Compound & Symmetry & Method & Result \\
\hline
ZnPd$_3$Sr$_2$As$_4$ & P$\bar{4}$m2, No. 115 & r2SCAN & ħω_p (intraband, unscreened) 3.75 eV; minimum unscreened plasma energy over polarizations 2.32 eV; lowest bulk plasmon energy 13.73 eV; negative of the ratio of the real to the imaginary part of the permittivity at 633 nm 0.38; solar absorptance at zero transmittance 45 %; visible transmittance T$_{vis}$ at a film thickness of 10 nm 54 % \\
Pu$_4$Al$_4$O$_{11}$ & Pm, No. 6 & r2SCAN shifted to the HSE06 gap & principal refractive index at 589 nm (31° from a) 1.02; n (λ = 589 nm, E at 31° to c) 1.19; real part of the refractive index for E ∥ b at 589 nm 2.11 \\
SnIr$_2$Y$_5$ & I4/mcm, No. 140 & r2SCAN & formation enthalpy -0.82 eV atom⁻¹ \\
Zn$_2$Au$_2$La$_3$Si$_4$ & Immm, No. 71 & r2SCAN & interband part of Im ε(ω) at a photon energy of 0.5 eV 30; interband part of Im ε(ω) at a photon energy of 0.75 eV 30; interband part of Im ε(ω) at a photon energy of 1 eV 22; interband part of Im ε(ω) at a photon energy of 1.25 eV 22; interband part of Im ε(ω) at a photon energy of 1.5 eV 20; interband part of Im ε(ω) at a photon energy of 2 eV 21 \\
PuLiBr$_4$ & P2/m, No. 10 & r2SCAN+rVV10 & energy above hull (E$_{hull}$) 51 meV atom⁻¹; E$_{coh}$ 3.69 eV atom⁻¹; ρ$_{calc}$ 5.20 g/cm³; heat of formation with spin-orbit effects included -1.798 eV atom⁻¹ \\
CeMnNi$_{4}$ & F-43m & r2SCAN & number of 5d electrons per cerium atom in filled states 3.2; DOS-weighted average of E − E$_F$ over occupied Ce 5d states -2.93 eV; number of 4f electrons per cerium atom in filled states 1.1; DOS-weighted average of E − E$_F$ over occupied Ce 4f states -1.17 eV; number of 3d electrons per manganese atom in filled states 5.4; DOS-weighted average of E − E$_F$ over occupied Mn 3d states -3.35 eV \\
Cs2K2B10O17 & C2/c & r2SCAN & conduction-band effective mass 0.62 m0 \\
Pt$_3$MnO$_6$ & Cmmm, No. 65 & r2SCAN+U & mean Bader charge on manganese atoms 1.58 e; mean Bader charge on platinum atoms 1.39 e; mean Bader charge on oxygen atoms -0.96 e \\
SnCuEr & P6$_3$/mmc, No. 194 & r2SCAN & electronic density of states N(E$_F$) with SO coupling 0.29 per eV per atom \\
RbTlB$_2$H$_8$ & R$\bar{3}$m, No. 166 & r2SCAN & energy separation ΔE to the next valence band 0.80 eV \\
PbSnPoSe & R3m & HSE06 & calculated band gap E$_g$ 0.27 eV \\
C$_5$H$_{12}$AlN & P2$_1$/c, No. 14 & r2SCAN+rVV10 & formation enthalpy -0.17 eV atom⁻¹ \\
Ca2Sb2S5 & P21/c & r2SCAN+rVV10 & mean Bader charge on calcium atoms 1.54 e; mean Bader charge on antimony atoms 1.23 e; mean Bader charge on sulfur atoms -1.11 e \\
Bi$_2$La$_4$PN$_2$ & C2/m, No. 12 & r2SCAN+rVV10 & principal component of the electric field gradient at the bismuth site -75.3 ×10²¹ V/m²; bismuth electric field gradient (EFG) asymmetry parameter 0.95; Bi quadrupolar coupling magnitude 769 MHz; highest ν$_{NQR}$(Bi) 118 MHz; principal component of the electric field gradient at the phosphorus site 1.26 ×10²¹ V/m²; phosphorus electric field gradient (EFG) asymmetry parameter 0.84 \\
RaNa$_4$Sb$_2$ & R$\bar{3}$m, No. 166 & r2SCAN+rVV10 & effective mass of electrons in the (001) plane 0.16 m0; electron effective mass along the c axis 0.11 m0 \\
AmNaS$_2$ & R$\bar{3}$m, No. 166 & r2SCAN & interband part of Im ε(ω) at a photon energy of 3 eV 2.8; interband part of Im ε(ω) at a photon energy of 5 eV 4.9 \\